When an argon interstitial in Aurivillius-phase Ta₂Bi₂SrO₉ (space group Cmc2₁) is calculated with r2SCAN, the nearest-neighbour Ar–O distance, charge state 0 is 2.61 Å.